Simulation summary

Within harmonic transition-state theory on rev-vdW-DF2, N2H4* dissociation into NH2NH* + H* on the Ir(111) surface at an acac coverage of 3.1 nm⁻² (1.61 nm² cell, acac: acetylacetonate) (remark: this method missed its lab check on clean surfaces' barriers; the layer rearranges into a higher form than its reference, and a lower one may exist; the layer has a lower arrangement that the search missed; the barrier may be too high, as the path starts above the reactants' lowest state; the search may have missed a lower arrangement of the layer) is found to have a log10(kf/s⁻¹) at 200 °C of 5.4, a log10(kf/s⁻¹) at 300 °C of 6.8 and a log10(kf/s⁻¹) at 400 °C of 7.8.
Within harmonic transition-state theory on optB88-vdW//rev-vdW-DF2, the AlH2(dmap)* → AlH2* + dmap* step on the Al-terminated (100) facet of NiAl (dmap: 1-dimethylamino-2-propoxide) (remark: the same calculation in rev-vdW-DF2 missed its lab check on barriers; only an estimate, as no saddle converged) is found to have a log10(kf/s⁻¹) at 200 °C of -2.7, a log10(kf/s⁻¹) at 300 °C of 0.2, a log10(kf/s⁻¹) at 400 °C of 2.2, a log10 of the reverse rate coefficient in s⁻¹ per surface site at 300 °C, for unit coverages of the reacting species of 2.1 and a log10 of the reaction probability per gas-surface collision at 300 °C of 0.0.
Within harmonic transition-state theory on r2SCAN+rVV10//rev-vdW-DF2, Al(C2H5)3I* + Cu* → Al(C2H5)2I* + Cu(C2H5)* on θ-CuAl2(101) with mixed Al/Cu termination (remark: the same calculation in rev-vdW-DF2 missed its lab check on barriers; a lower path, on which other bonds change too, may exist; only an estimate, as no saddle converged) is found to have a log10 k_fwd (s⁻¹ per site, unit coverages) at 200 °C of 6.7, a log10 k_fwd (s⁻¹ per site, unit coverages) at 300 °C of 7.7 and a log10 k_fwd (s⁻¹ per site, unit coverages) at 400 °C of 8.4.
Within harmonic transition-state theory on r2SCAN+rVV10//rev-vdW-DF2, the reaction cyclo[CH2CH2CH2CH2CH2CH2CHCH]* → cyclo[CH2CH2CH2CHCH2CH2CHCH]* + H* on Rh(100) (remark: the same calculation in rev-vdW-DF2 missed its lab check on barriers) is found to have a log10(kf/s⁻¹) at 200 °C of 7.9, a log10(kf/s⁻¹) at 300 °C of 8.7, a log10(kf/s⁻¹) at 400 °C of 9.2, a log10 of the reverse rate coefficient in s⁻¹ per surface site at 300 °C, for unit coverages of the reacting species of 6.9 and a log10 of the reaction probability per gas-surface collision at 300 °C of 0.0.
Within harmonic transition-state theory on RPBE//rev-vdW-DF2, the elementary step MoOCl3* → MoCl3* + O* on CO-covered Mo(110) with 10.7 preadsorbed CO per nm² (slab cell with a surface area of 1.12 nm²) (remark: an adsorbed state may be short-lived; it may split as it lands; the saddle has no imaginary mode on a rigid slab; an earlier saddle may be higher; may be too fast, as any rise to the separated fragments isn't counted; the reactant is unbound in this method, so this means little) is found to have a log10(kf/s⁻¹) at 200 °C of 10.1, a log10(kf/s⁻¹) at 300 °C of 10.5 and a log10(kf/s⁻¹) at 400 °C of 10.7.
the reaction Ru(Me-amd)2(CO)2* → Ru(Me-amd)2(CO)* + CO* on Ru(10-15) precovered with 5.9 CO per nm² (1.69 nm² cell, Me-amd: N,N'-dimethylacetamidinate) was studied in harmonic transition-state theory on r2SCAN+rVV10//rev-vdW-DF2 (remark: the same calculation in rev-vdW-DF2 missed its lab check on clean surfaces' barriers; the saddle has no imaginary mode on a rigid slab; may be too fast, as any rise to the separated fragments isn't counted), where its log10(kf/s⁻¹) at 200 °C equals 5.5, its log10(kf/s⁻¹) at 300 °C equals 6.8 and its log10(kf/s⁻¹) at 400 °C equals 7.6.
the reaction Mo(N(CH3)2)2* + H* → Mo(N(CH3)2)* + HN(CH3)2* on Mo/Si-terminated tetragonal MoSi2(110) was studied in harmonic transition-state theory on RPBE//rev-vdW-DF2 (remark: the saddle is only one stage's, and another may be higher; DFT didn't follow the whole path), where its log10 k_fwd (s⁻¹ per site, unit coverages) at 200 °C equals 0.3, its log10 k_fwd (s⁻¹ per site, unit coverages) at 300 °C equals 2.5, its log10 k_fwd (s⁻¹ per site, unit coverages) at 400 °C equals 4.1 and its log10 of the reverse rate coefficient in s⁻¹ per surface site at 300 °C, for unit coverages of the reacting species equals 3.6.
Within harmonic transition-state theory on RPBE//rev-vdW-DF2, the reaction ScCp2Cl* → Sc(cyclo[CCHCHCHCH])CpCl* + H* on Al/Sc-terminated Al3Sc(111) precovered with 6.9 Cl per nm² (2.03 nm² cell) (remark: an adsorbed state may be short-lived; may be too fast, as any rise to the separated fragments isn't counted) is found to have a log10(kf/s⁻¹) at 200 °C of -12.6, a log10(kf/s⁻¹) at 300 °C of -8.4 and a log10(kf/s⁻¹) at 400 °C of -5.4.
Within harmonic transition-state theory on RPBE//rev-vdW-DF2, *Al(CH3)Cl → *AlCl + *CH3 on the Al-terminated (10-11) facet of Ni2Al3 (remark: the barrier may be too low, as DFT didn't follow the whole path) is found to have a log10(kf/s⁻¹) at 200 °C of 7.8, a log10(kf/s⁻¹) at 300 °C of 8.6, a log10(kf/s⁻¹) at 400 °C of 9.2 and a log10 of the reverse rate coefficient in s⁻¹ per surface site at 300 °C, for unit coverages of the reacting species of 3.8.
Within harmonic transition-state theory on RPBE//rev-vdW-DF2, the reaction SiCH3* → CH3* + Si* on Si-terminated NiSi2(111) precovered with 5.2 CH3 per nm² (slab cell with a surface area of 1.15 nm²) is found to have a log10(kf/s⁻¹) at 200 °C of 0.9, a log10(kf/s⁻¹) at 300 °C of 3.0, a log10(kf/s⁻¹) at 400 °C of 4.5 and a log10 of the reverse rate coefficient in s⁻¹ per surface site at 300 °C, for unit coverages of the reacting species of 3.2.
Within harmonic transition-state theory on r2SCAN+rVV10//rev-vdW-DF2, the reaction Ru(acac)2(CO)2* → Ru(acac)2(CO)* + CO* on Al/Ru-terminated RuAl(110) (acac: acetylacetonate) (remark: the same calculation in rev-vdW-DF2 missed its lab check on barriers; the slab's lower magnetic state isn't used) is found to have a log10(kf/s⁻¹) at 200 °C of 7.6, a log10(kf/s⁻¹) at 300 °C of 8.7, a log10(kf/s⁻¹) at 400 °C of 9.5, a log10 of the reverse rate coefficient in s⁻¹ per surface site at 300 °C, for unit coverages of the reacting species of -4.2 and a log10 of the reaction probability per gas-surface collision at 300 °C of 0.0.
Within harmonic transition-state theory on rev-vdW-DF2, the I-transfer step from adsorbed WI2 to the W(110) surface, WI2* → WI* + I* (remark: this method missed its lab check on barriers; a bond is so stretched that an adsorbate may be little more than its pieces; the barrier may be too low, as DFT didn't follow the whole path) is found to have a log10(kf/s⁻¹) at 200 °C of 10.4, a log10(kf/s⁻¹) at 300 °C of 10.9 and a log10(kf/s⁻¹) at 400 °C of 11.2.
the reaction Al(C2H5)2Cl* → Al(C2H5)Cl* + C2H5* on Al-terminated D0₂₃-ZrAl3(110) was studied in harmonic transition-state theory on optB88-vdW//rev-vdW-DF2 (remark: the same calculation in rev-vdW-DF2 missed its lab check on barriers; no saddle was found on the path), where its log10(kf/s⁻¹) at 200 °C equals 12.8, its log10(kf/s⁻¹) at 300 °C equals 12.9, its log10(kf/s⁻¹) at 400 °C equals 13.0, its log10 of the reverse rate coefficient in s⁻¹ per surface site at 300 °C, for unit coverages of the reacting species equals 11.4 and its log10 of the reaction probability per gas-surface collision at 300 °C equals 0.0.
the Ru(PF3)2* → Ru(PF3)* + PF3* step on a mixed Ru/Si-terminated CsCl-type RuSi(110) slab carrying 14.4 extra Si atoms per nm² (slab cell with a surface area of 0.97 nm²) was studied in harmonic transition-state theory on optB88-vdW//rev-vdW-DF2 (remark: the same calculation in rev-vdW-DF2 missed its lab check on clean surfaces' barriers; the surface itself rearranges; the layer rearranges into a higher form than its reference, and a lower one may exist; the barrier may be too high, as the path starts above the reactants' lowest state), where its log10(kf/s⁻¹) at 200 °C equals -5.3, its log10(kf/s⁻¹) at 300 °C equals -1.8 and its log10(kf/s⁻¹) at 400 °C equals 0.6.
the H-transfer step from adsorbed CH3N(CH2)CH2 to the Pt(111) surface, CH3N(CH2)CH2* → CH2N(CH2)CH2* + H* was studied in harmonic transition-state theory on optB88-vdW//rev-vdW-DF2 (remark: the same calculation in rev-vdW-DF2 missed its lab check on barriers), where its log10(kf/s⁻¹) at 200 °C equals 7.0, its log10(kf/s⁻¹) at 300 °C equals 8.1, its log10(kf/s⁻¹) at 400 °C equals 8.9 and its log10 of the reverse rate coefficient in s⁻¹ per surface site at 300 °C, for unit coverages of the reacting species equals 4.5.